Calculated properties

trigonal intermetallic Rh2In3 (P-3m1) by DFT (r2SCAN) => E_f -0.46 eV atom⁻¹
Mn2AlC (P63/mmc) by DFT (r2SCAN) => E_f -0.20 eV atom⁻¹
SrNd3Ni2O8 (Amm2) by r²SCAN+U => E_f -2.82 eV atom⁻¹
rhombohedral ZnIn2SnO6 (zinc indium tin oxide) (R3) by r²SCAN+rVV10 => E_f -1.84 eV atom⁻¹
hexagonal lithium borocarbide (P63/mmc) by DFT (r2SCAN) => E_f -0.44 eV atom⁻¹
BaCu(PO4)F (P212121) by r²SCAN+U => E_f -2.66 eV atom⁻¹
hexagonal intermetallic CaHgSn (P63mc) by DFT (r2SCAN) => E_f -0.60 eV atom⁻¹
orthorhombic rubidium hydrogen selenate (P212121) by r²SCAN+rVV10 => E_f -1.23 eV atom⁻¹
orthorhombic Sc4P3Se (Cmmm) by DFT (r2SCAN) => E_f -1.79 eV atom⁻¹
beta-copper tetraborate by r²SCAN+U => E_f -2.35 eV atom⁻¹
rhombohedral magnesium carbodiimide (R-3m) by r²SCAN+rVV10 => E_f -0.80 eV atom⁻¹ [lab value: formation enthalpy -60.3 kcal/mol, or -0.654 eV/atom (298 K)]
tetragonal perovskite strontium tin oxide by hybrid DFT (HSE06) => E_f -2.27 eV atom⁻¹